Computed values

formula, symmetry, case, theory, remark, one-shot GW electron affinity at the most stable facet [eV], G₀W₀ ionization energy (IE) of the lowest-energy facet [eV]
double perovskite Ba2ScTaO6, Fm-3m, (100) surface, "G0W0 from r2SCAN, with the vacuum from r2SCAN", from the mean of two faces 2.4 eV apart, 0.86, 6.08
(001) CaSiO3 surface, "P212121, no. 19", -, "G0W0 from r2SCAN, with the vacuum from r2SCAN", -, 0.46, 8.54
(100) α-Mg2SiO4 surface, -, -, "G0W0 from r2SCAN, with the vacuum from r2SCAN", -, -0.48, 7.93
SrIn2O4, Pnma, (001) surface, "G0W0 from r2SCAN, with the vacuum from r2SCAN", -, 3.27, 7.13